Computed values

r²SCAN+rVV10 gives tetragonal TlPO₃ [P-42₁c, no. 114] a calculated density of 5.75 g/cm³, an energy above the convex hull of competing phases of 27 meV per atom and an E_coh of 4.87 eV per atom. PBE predicts that monoclinic TaNbS₆ [Pm, no. 6] has a calculated density of 4.83 g/cm³, an energy above the convex hull of competing phases of 48 meV per atom, an E_coh of 4.96 eV per atom and a DOS at the Fermi level of 0.28 per eV per atom. r²SCAN predicts that tetragonal Y₂HgGe₂ [P4/mbm, no. 127] has a calculated density of 7.76 g/cm³, an energy above the convex hull of competing phases of 8 meV per atom, an E_coh of 4.07 eV per atom and a DOS at the Fermi level of 0.36 per eV per atom. r²SCAN+rVV10 gives SrCd2As2 [P-3m1] a calculated density of 6.04 g/cm³ and an E_coh of 2.93 eV per atom. r²SCAN+rVV10 predicts that rhombohedral Bi₂GeTe₄ [R-3m, no. 166] has a calculated density of 7.31 g/cm³, an energy above the convex hull of competing phases of 22 meV per atom and an E_coh of 2.93 eV per atom. When Bi2GeTe4 (R-3m) is measured, the density is 7.54 g/cm³ (hexagonal). r²SCAN predicts that hexagonal BaCuGe [P6₃/mmc, no. 194] has a calculated density of 5.83 g/cm³, an energy above the convex hull of competing phases of 65 meV per atom, an E_coh of 3.68 eV per atom and a DOS at the Fermi level of 0.72 per eV per atom. r²SCAN gives rhombohedral AlTi₄N₅ [R3m, no. 160] a calculated density of 4.95 g/cm³, an energy above the convex hull of competing phases of 45 meV per atom, an E_coh of 6.46 eV per atom and a DOS at the Fermi level of 0.34 per eV per atom. r²SCAN predicts that rhombohedral LiInSe₂ [R-3m, no. 166] has a calculated density of 5.35 g/cm³, an energy above the convex hull of competing phases of 65 meV per atom and an E_coh of 3.24 eV per atom. In experiments on LiInSe2 (orthorhombic, Pna21), the density is 4.47 g/cm³. r²SCAN predicts that tetragonal MgAg₄ [I4/m, no. 87] has a calculated density of 8.69 g/cm³, an energy above the convex hull of competing phases of 2 meV per atom, an E_coh of 2.74 eV per atom and a DOS at the Fermi level of 0.27 per eV per atom. r²SCAN gives orthorhombic ZnF₂ [Pnma, no. 62] (non-spin-polarized) a calculated density of 4.74 g/cm³ and an E_coh of 3.62 eV per atom. As measured, ZnF2 (P42/mnm) has a cohesive energy of 3.63 eV per atom (heats of formation). As measured, ZnF2 (tetragonal, P42/mnm) has a density of 4.84 g/cm³. r²SCAN+rVV10 predicts that LaI3 [Cmcm] has a calculated density of 5.52 g/cm³, an energy above the convex hull of competing phases of -187 meV per atom and an E_coh of 3.92 eV per atom. In experiments on it, the density is 5.6 g/cm³ (orthorhombic, 298 K) and the cohesive energy is 3.67 eV per atom (heats of formation). r²SCAN+rVV10 gives tetragonal BaPt₂Bi₂ [P4/nmm, no. 129] a calculated density of 12.05 g/cm³, an energy above the convex hull of competing phases of 19 meV per atom, an E_coh of 4.58 eV per atom and a DOS at the Fermi level of 0.55 per eV per atom. r²SCAN+rVV10 gives RbH [Pm-3m] a calculated density of 3.26 g/cm³, an energy above the convex hull of competing phases of 20 meV per atom and an E_coh of 1.84 eV per atom. Measurements on RbH (Fm-3m) find a cohesive energy of 1.82 eV per atom. Measurements on RbH (cubic, Fm-3m) find a density of 2.6 g/cm³ (298 K). r²SCAN+rVV10 gives monoclinic YP₁₂I₃ [P2₁/m, no. 11] a calculated density of 3.60 g/cm³, an energy above the convex hull of competing phases of 24 meV per atom and an E_coh of 3.59 eV per atom. r²SCAN gives tetragonal La₂NSeF [I-4m2, no. 119] a calculated density of 6.16 g/cm³, an energy above the convex hull of competing phases of 70 meV per atom and an E_coh of 5.87 eV per atom. r²SCAN+rVV10 predicts that CsNbOF4 [P4] has a calculated density of 4.03 g/cm³, an energy above the convex hull of competing phases of 8 meV per atom and an E_coh of 5.32 eV per atom.